DFT results

Task: estimate the HSE06 result for a Hg atom occupying an Al lattice site in aluminum nitride (lowest-energy configuration for each charge state) (remark: not checked against measurements).
Answer: change in defect formation energy at -1.5% volumetric strain under hydrostatic deformation, charge state 0 221 meV, change in defect formation energy at +1.5% volumetric strain under hydrostatic deformation, charge state 0 -216 meV, formation enthalpy change of the defect in charge state 0 with -2% equibiaxial strain in the (001) plane 509 meV, formation enthalpy change of the defect in charge state 0 with +2% equibiaxial strain in the (001) plane -499 meV, ΔE_form (-1% strain, uniaxial stress ∥ [100], q = 0, most stable orientation) 88 meV and ΔE_form (+1% strain, uniaxial stress ∥ [100], q = 0, most stable orientation) -92 meV

Q: What does HSE06 give for a N atom occupying an O lattice site paired with a F atom occupying an O lattice site in monoclinic hafnium oxide (lowest-energy configuration for each charge state) (remark: not checked against measurements)?
A: The change in defect formation energy at -1.5% volumetric strain under hydrostatic deformation, charge state 0 is 41 meV, the change in defect formation energy at +1.5% volumetric strain under hydrostatic deformation, charge state 0 is -34 meV, the formation enthalpy change of the defect in charge state 0 with -2% equibiaxial strain in the (001) plane is 75 meV, the formation enthalpy change of the defect in charge state 0 with +2% equibiaxial strain in the (001) plane is -72 meV, the formation energy relative to the unstrained crystal at -1% strain under [100] uniaxial stress, defect charge 0 is 24 meV and the formation energy relative to the unstrained crystal at +1% strain under [100] uniaxial stress, defect charge 0 is -24 meV.